Mn2Fe3GaS8 (#166) by MACE-MPA-0 (machine-learned potential) (remark: without LO-TO splitting) => highest phonon wavenumber at q = 0 (without LO–TO splitting) 307 cm⁻¹
Sc2Pd2Sn (P4/mbm) by GGA-PBEsol (remark: without LO-TO splitting) => highest phonon wavenumber at q = 0 (without LO–TO splitting) 242 cm⁻¹
C14H8S6 (#14), at 4 GPa by PET-OMat-S+D3(BJ) (machine-learned potential) (remark: without LO-TO splitting) => highest phonon wavenumber at q = 0 (without LO–TO splitting) 3238 cm⁻¹
Tl3NbO4 (#121) by SevenNet-l3i5 (machine-learned potential) (remark: without LO-TO splitting) => highest phonon wavenumber at q = 0 (without LO–TO splitting) 726 cm⁻¹
YRhP (#109) by GGA-PBEsol (remark: without LO-TO splitting) => highest phonon wavenumber at q = 0 (without LO–TO splitting) 391 cm⁻¹
Ti2CoAl (I4/mmm) by PET-OMat-S (machine-learned potential) (remark: without LO-TO splitting) => highest phonon wavenumber at q = 0 (without LO–TO splitting) 332 cm⁻¹
MgCeNi2P2 (#164) by r²SCAN (remark: without LO-TO splitting) => highest phonon wavenumber at q = 0 (without LO–TO splitting) 340 cm⁻¹
C22Cl14 (C2/m) by rVV10 (remark: without LO-TO splitting) => highest phonon wavenumber at q = 0 (without LO–TO splitting) 2221 cm⁻¹